DFT results

W(110), with half a layer of O in threefold hollows (2×1), reaction BuSH → SBu* + H* (by S-H scission, with the H going to the surface's O; BuSH = butanethiol), 1.13 nm² cell, gas at 10 Pa / transition-state theory on r2SCAN+rVV10 (remark: this method missed its lab check on sticking probabilities; the product can fall back, so it assumes a further step that takes 1 s; with estimated vibrations) / common logarithm of the net per-site reaction rate in s⁻¹ at 150 °C, competition from other reactions ignored 3.1 / common logarithm of the net per-site reaction rate in s⁻¹ at 250 °C, competition from other reactions ignored 1.4 / common logarithm of the net per-site reaction rate in s⁻¹ at 350 °C, competition from other reactions ignored -1.0 / common logarithm of the net per-site reaction rate in s⁻¹ at 450 °C, competition from other reactions ignored -2.7
SiH3Cl on the bare ruthenium (0001) surface, coverage 0.99 per nm², reacted: split into SiCl (on Ru) and 3 × H (on Ru), 3 Si-H bonds opened / rev-vdW-DF2 / minimum Si-Ru distance between adsorbate Si and surface Ru 2.35 Å